Compound; Symmetry; System; Method; Remark; Result
Ru substituting for one Ir atom in the first layer of the Ir(100) surface; -; -; RPBE on rescaled rev-vdW-DF2 geometries; "the same calculation in rev-vdW-DF2 missed its lab check on pure metals; the real surface reconstructs, unlike this one"; "formation energy of substitutional Ru on the Ir site (referenced to the elemental solids) 0.12 eV; segregation energy relative to the equivalent site 3.8 Å below the surface (negative if this site is favored) 0.23 eV"
XeF2/a-SiO2 with 4.1 surface Si-CH3 groups per nm²; -; associative (non-dissociative) adsorption at 0.69 nm⁻²; rev-vdW-DF2//r2SCAN+rVV10; "not checked against measurements; one small patch, and a learned potential made the glass; at best metastable, as a reacted form is lower in r2SCAN+rVV10"; adsorption energy, negative when adsorption is favourable -0.34 eV
diamond cubic Si; Fd-3m; Se on Si's site next to interstitial N, charge +1, atom: Se with 4 Si at 2.41 to 3.08 Å, part of the defect; PBEsol ΔSCF on r2SCAN geometries; "such values missed their lab check, which had only other elements; one k-point can split like atoms by about 0.3 eV; less sure, as charge may have moved towards the hole"; Se 3d core-level shift with respect to Se_Si in the 0 charge state 0.38 eV
a-Si3N4 with an areal density of 4.3 per nm² for NH2 and 4.3 per nm² for NH; -; "H2O adsorbed on a full inhibitor layer of benzotriazole (bound by benzotriazole + NH2* → C6H4N3* + NH3; 3.4 per nm²), A = 1.16 nm² per cell"; r2SCAN+rVV10; "one patch of a glass that a learned potential made; the slab has a lower form"; "closest H···N contact, H of the molecule to N of the surface 2.00 Å; closest O···H contact, O of the molecule to H of the surface 2.14 Å; Bader net charge of the adsorbate -0.03 e"
Ag3Ca5; I4/mcm; after r2SCAN structural relaxation; r2SCAN + Boltzmann transport with a constant mean free path; this method missed its lab check; "ordinary low-field Hall coefficient RH for B ∥ a at 295 K (negative for electrons) -7.64 ×10⁻¹⁰ m³/C; low-field ordinary Hall coefficient RH at 295 K for B ∥ c -0.189 ×10⁻¹⁰ m³/C; orientation-averaged normal Hall coefficient at 295 K (low field, negative for n-type conduction) -5.16 ×10⁻¹⁰ m³/C"
amorphous InGaZnO_x (In/Ga/Zn molar ratio 4/2/3); -; "In atom (neighbours O at 2.08, 2.10, 2.12, 2.13 and 2.22 Å; nearest metal Zn at 2.97 Å; 4.73 Å from the defect) at an O vacancy (charge +1; the missing O was bonded to 3 In; nearest metals In at 2.1 Å, In at 2.1 Å, In at 2.5 Å, Zn at 2.9 Å and In at 3.3 Å)"; LAK on r2SCAN geometries; "not checked against measurements; a learned potential made the glass; it may ionize in a larger cell; the isotropic part lacks core polarization; this form is never the stable one in HSE06"; "isotropic hyperfine constant A_iso of ¹¹⁵In 108 MHz; smallest-magnitude eigenvalue of the In-115 hyperfine matrix 105 MHz; ¹¹⁵In HFCC (intermediate-magnitude principal component) 105 MHz; ¹¹⁵In hyperfine interaction along the principal axis of strongest coupling 114 MHz"
the gas-phase dissociative ionization e⁻ + TaF4(OH) → TaF3(OH) + F⁺ + 2 e⁻; -; -; ωB97M-V//ωB97X-D3(BJ); not checked against measurements; thermochemical threshold at 0 K 23.43 eV
IGZO (InGaZnO4); P2/m; F_i defect, Ga and Zn ordered in rows, charge -1, Cs symmetry, local vibrational mode: the 2nd highest of 3, mostly of atoms other than the defect's F; PBEsol at r2SCAN's lattice; its lab check passed, but had no case like this; harmonic frequency ω 709 cm-1
a (111) superlattice of perovskite SrTiO3 and BaTiO3; -; 1 and 1 cation planes in turn, stress-free, space group R3m, pseudocubic axes a ≤ b ≤ c; PBEsol on r2SCAN+rVV10 geometries; not checked against measurements; "mean Sr Born charge Z* parallel to a 2.60 e; mean Born charge of strontium in the b direction 2.60 e; mean Z*cc(Sr) 2.60 e; mean Ba Born charge Z* parallel to a 2.76 e; mean Born charge of barium in the b direction 2.76 e; mean Z*cc(Ba) 2.76 e"
cleavage of the free In(OAc) cation into In⁺ and a neutral OAc fragment; -; -; ωB97M-V//ωB97X-D3(BJ); not checked against measurements; dissociation energy D_0 1.39 eV
the reactant complex of the gas-phase ligand exchange TaI5 + AlCl3 → TaClI4 + AlCl2I; -; singlet; PBE0-D3(BJ)//ωB97X-D3(BJ); not checked against measurements; enthalpy at 298 K with respect to the infinitely separated reactants -65.1 kJ mol⁻¹
niobium metal (Nb); Im-3m; pure shear stress on the (112) plane in the [-1-11] direction; r2SCAN meta-GGA; the structure may change to another form before the highest stress; "shortest Nb–Nb bond length at peak stress among bonds present in the unstrained crystal 2.72 Å; largest separation of initially neighboring niobium atoms at the highest stress reached 3.62 Å"
wurtzite aluminum nitride; -; N_Al defect, M_tot = 1 μ_B at q = -1, M_tot = 2 μ_B at q = -2; r2SCAN meta-GGA; such values missed their lab check; Franck–Condon energy EFC in final charge state -1, from the ground-state geometry of initial charge state -2 1.13 eV
bare (110) face of tungsten; -; "reaction Hf(NMe2)4 → C8H23HfN4* + H* (by C-H scission; Hf(NMe2)4 = tetrakis(dimethylamido)hafnium) at a full inhibitor layer of benzaldehyde (bound by benzaldehyde → C7H5O* + ½ H2; 2.0 per nm²), less one molecule per cell,, A = 1.48 nm² per cell"; optB88-vdW//r2SCAN+rVV10; not checked against measurements; "saddle-point energy relative to the isolated reactants -1.13 eV; transition-state energy relative to the adsorbed state 0.80 eV; ΔETS = ETS(with inhibitor) − ETS(without inhibitor), best site on each surface 1.80 eV; reaction energy from the separated reactants to the adsorbed products -2.44 eV"
H(ads) on Ru(0001) with an existing CO coverage of 5.9 nm⁻²; -; in-plane cell area 1.02 nm²; rev-vdW-DF2; -; "total net Bader charge summed over the adsorbate atoms -0.24 e; ΔΦ (after minus before adsorption) 0.08 eV; highest harmonic wavenumber of the adsorbate 1141 cm-1"
the reaction cyclo[C(CH2CH3)CH2CH2CHCHCH]* → cyclo[C(CH2CH3)CH2CHCHCHCH]* + H* on Mo(321); -; -; rev-vdW-DF2; -; "C-H bond length in the transition state (breaking bond) 1.48 Å; magnitude of the imaginary frequency at the transition state in the rigid-slab approximation 930 cm-1; q_ads(TS), net Bader charge -1.05 e; ZPE(TS) − ZPE(reactant state) -0.14 eV"
fluorinated bixbyite Y2O3(111) with 9.3 F/nm²; -; etch step *YF3 + HCl(g) → *YF3-Cl + H (on 1 O) (HCl splitting its H-Cl bond), surface area of 1.94 nm² per cell; RPBE//r2SCAN+rVV10; "not checked against measurements; the surface has many forms, and lower ones may exist"; reaction energy relative to the separated reactants -0.83 eV
gas-phase reaction Al(nBu)Cl2 → AlHCl2 + C4H8; -; C4H8: 1-butene; ωB97M(2)//PBE0-D3(BJ); the same calculation in ωB97M-V missed its lab check; one-step activation enthalpy at 298 K 141.5 kJ mol⁻¹
Si dangling bond (backed by two Si and one O) with added H near the interface of HfO2/SiO2 on Si(001) (model 2); -; d = 0.6 Å into Si, interface 1: upper Si(001)/SiO2; r2SCAN meta-GGA; "one site in one model; this method missed its lab check"; "relaxed Si-H bond length, charge 0 1.489 Å; harmonic Si–H stretching wavenumber in charge state 0 2168 cm-1; anharmonic ν(Si-H), q = 0 2097 cm-1; harmonic Si-D bond-stretching wavenumber, charge state q = 0 1560 cm-1; anharmonic Si-D stretch wavenumber at charge state 0 1523 cm-1"
reactant adduct in the vapor-phase ligand-exchange step Si(CH3)4 + AlCl3 → SiCl(CH3)3 + Al(CH3)Cl2; -; spin-zero state; ωB97X-D3(BJ); -; "Al-C bond distance (bond that forms during the reaction) 2.31 Å; Mayer bond order of the Al–C bond formed in the reaction 0.42"
pair of neutral Cu and Bi atoms in vacuum; -; lowest-lying electronic state obtained; scalar-relativistic r2SCAN; -; "energy difference ΔE between the second-lowest and lowest electronic configurations found at a separation of 1.4 Å 0.52 eV; energy difference ΔE between the second-lowest and lowest electronic configurations found at a separation of 1.5 Å 0.97 eV"
EtSH adsorbed on hydroxylated monoclinic HfO2(-111), with 2.3 terminal OH and 2.3 bridging OH per nm²; -; associative (non-dissociative) adsorption at 0.76 nm⁻²; rev-vdW-DF2//r2SCAN+rVV10; not checked against measurements; adsorption energy, negative when adsorption is favourable -0.97 eV
clean (110)-oriented NiAl surface; -; Si atom (bonded to 4 O, and to Ni of the surface) of intact adsorbed Si(OEt)4, adsorption density 1.08 nm⁻²; RPBE ΔSCF on r2SCAN+rVV10 geometries; "not checked against measurements; partly dissociated, with a bond stretched by over 18%"; core-level Si 2p3/2 binding-energy shift (relative to Si bonded to 4 O in gaseous Si(OEt)4, after adding the adsorbate-free surface's work function) -1.04 eV
the gas-phase reaction V(NtBu)Cl3 → V(NtBu)Cl2 + Cl; -; -; a collision-limit estimate on ωB97M-V//PBE0-D3(BJ); not checked against measurements; "log₁₀ of the upper-bound high-pressure-limit rate coefficient in s⁻¹ at 200 °C -17.0; log₁₀ of the upper-bound high-pressure-limit rate coefficient in s⁻¹ at 300 °C -10.9; log₁₀ of the upper-bound high-pressure-limit rate coefficient in s⁻¹ at 400 °C -6.6"